Computed values

## NbWS4, 2D form, both in-plane lattice constants changed by +2.4%
MACE-MPA-0 (machine-learned potential) results
lowest optical phonon at the zone centre (negative if imaginary): 101.5 cm⁻¹

## Na4BN2Cl in P4/mmm
PBEsol results
lowest optical phonon at the zone centre (negative if imaginary): 89.75 cm⁻¹

## InGa3Se3S in P3m1
PBE+D3(BJ) results
lowest optical phonon at the zone centre (negative if imaginary): 18.96 cm⁻¹

## 2H-gallium arsenide
PBE results
lowest optical phonon at the zone centre (negative if imaginary): 56.14 cm⁻¹

## TiSi2C2Sn in P3m1
MACE-MPA-0 (machine-learned potential) results
lowest optical phonon at the zone centre (negative if imaginary): -82.04 cm⁻¹

## cubic strontium hafnate, at 4 GPa
PBE results
lowest optical phonon at the zone centre (negative if imaginary): 30.30 cm⁻¹

## wurtzite gallium nitride in P63mc, (10-10) plane strained biaxially by +2.4%
LDA results
lowest optical phonon at the zone centre (negative if imaginary): 135.8 cm⁻¹

## Ba2YNbO6 in Fm-3m
PET-OMAD-S (machine-learned potential) results
lowest optical phonon at the zone centre (negative if imaginary): -90.63 cm⁻¹